{"compound": "AsBaO6ScSr", "space_group": "F-43m", "method": "HSE06", "calculated smallest valence-to-conduction band gap at the same k-point [eV]": 5.076}